{"formula": "amorphous indium gallium zinc oxide (In:Ga:Zn = 1:3:2 in atomic ratio) with interstitial oxygen", "case": "at a site where it rests at charge 0 as a peroxide ion, with O bonded to Zn at 1.98 Å, Zn at 2.07 Å, and O bonded to Ga at 1.85 Å, Ga at 2.13 Å, Fermi level at the conduction band minimum, against ½O2", "xc": "HSE06", "remark": "a learned potential made the glass; not checked against measurements, and a related check on crystals missed; a single hole may be bound too weakly; one site in one model; includes a lasting rearrangement of the glass", "formation energy (charge -1) [eV]": 0.09}
{"formula": "O vacancy close to the interface between Al2O3 and 4H-SiC(0001)", "case": "4H-SiC(000-1)/a-Al2O3, C face, interface 2, 4.3 Å into a-Al2O3, site coordinated by 3 Al", "xc": "HSE06", "remark": "one site in one model; a metastable level; this method missed its lab check; includes rebonding", "vertical level above valence band of 4H-SiC (charge +1 to 0) [eV]": 2.77, "relaxation energy after the vertical transition (charge +1 to 0) [eV]": 1.30, "vertical level above valence band of 4H-SiC (charge 0 to +1) [eV]": 0.13, "relaxation energy after the vertical transition (charge 0 to +1) [eV]": 1.34, "mass-weighted displacement ΔQ between the charge states (+1/0) [amu^½ Å]": 4.6}
{"formula": "amorphous In-Zn mixed oxide with a molar In-to-Zn ratio of 1:5", "case": "O atom (bonded to 1 In and 3 Zn; 3.99 Å from the defect) at interstitial H (charge -1; as a hydroxyl; nearest metals Zn at 2.4 Å, Zn at 2.5 Å, Zn at 2.5 Å, Zn at 2.6 Å and Zn at 2.7 Å)", "xc": "r²SCAN", "remark": "such values missed their lab check; a learned potential made the glass; metals trap two of the electrons, and in HSE06 such forms are almost never as stable as charge +1; includes a lasting rearrangement of the glass", "quadrupole coupling C_Q of ¹⁷O [MHz]": 1.92, "field-gradient asymmetry η": 0.75}
{"formula": "hydroxyl-terminated cubic bixbyite In2O3(111) carrying 3.4 bridging OH groups per nm², after 1.1 OH groups per nm² were each replaced by one Cl", "case": "reaction OH(surface) + 1/2 Cl2(g) → Cl(surface) + 1/2 O2(g) + 1/2 H2(g), A = 1.78 nm² per surface cell", "xc": "r2SCAN+rVV10", "remark": "not checked against measurements", "mean reaction energy (from zero up to this coverage) [eV]": 0.49}